Simulation summary

formula & symmetry & case & theory & static permittivity \\
\hline
Ba2 O6 Sn1 Ti1 & Fm$\bar{3}$m, no. 225 & -1.2% biaxial strain in the (001) plane & PBEsol & 29.7 \\